{"formula": "the reaction RhCl(CO)2* + O* → RhCl(CO)* + CO2* on Rh(111)", "xc": "rev-vdW-DF2", "remark": "the saddle is only one stage's, and another may be higher; a lower path, on which other bonds change too, may exist; DFT didn't follow the whole path", "transition-state Rh–C bond length for the bond being broken [Å]": 2.06, "C-O separation at the saddle point for the nascent bond [Å]": 1.73, "magnitude of the TS imaginary frequency with the slab atoms held fixed [cm⁻¹]": 361, "q_Bader(ads) at the TS [e]": -0.87, "zero-point vibrational energy correction to the forward reaction barrier [eV]": -0.03}